Computed values

Pt2Au, (0001) thin film, approx. thickness: 14 Å, orientation: {111} (parent cubic basis), substitution: Pd for outermost Pt | DFT (LDA) | calculated band gap 0.00 eV
(010)-oriented orthorhombic KNa2P surface [#59], thickness t = 16.0 Å | HSE12 | calculated band gap 1.11 eV
Al3B2As5 [Imm2], (100) surface, 7.4 Å film | hybrid DFT (HSE06) | calculated band gap 1.08 eV
Ca4PtAu, (101) film, about 12 Å thick ({111} on the underlying cubic axes), with Y for the outermost Ca | HSEsol+SOC | calculated band gap 0.00 eV
(001)-oriented monoclinic Sr2Sc2O5 surface [#12], thickness t = 11.1 Å | HISS | calculated band gap 5.25 eV
triclinic HfCr3C2N2 [#2] | hybrid DFT (HSE06) | calculated band gap 0.00 eV
LiNbO3-type ZnTiO3 [R3c] | WC | calculated band gap 2.93 eV [expt.: ZnTiO3 (R-3): band gap 3.1 eV]
(11-20)-oriented hexagonal Ti4SnC2P surface [#187], thickness t = 7.9 Å | hybrid DFT (HSE06) | calculated band gap 0.00 eV
Ru2Co3, (100) film, about 11 Å thick ({211} on the underlying cubic axes), with Ag for the outermost Ru | HISS | calculated band gap 0.00 eV
(100)-oriented tetragonal Fe3PtNi3 surface [#107], thickness t = 6.4 Å | DFT-PBEsol | calculated band gap 0.00 eV
cubic TiV3N4 [#221] | PBEsol+SOC | calculated band gap 0.00 eV
trigonal Mg6Ir2Ag [#164] | DFT (LDA) | calculated band gap 0.00 eV